Computed values

At the transition-state theory on r²SCAN+rVV10 level, butylsilane adsorbed on methylated amorphous SiO2 with 2.8 Si-CH3/nm² and 1.4 OH/nm² (model of SiOCH) (1.45 nm² supercell, gas pressure 10 Pa) (remark: not checked against measurements; one patch of a glass that a learned potential made; the slab may have a lower form) shows a log10 of the equilibrium fractional coverage by the intact molecule, ignoring reactions (250 °C) of -8.3.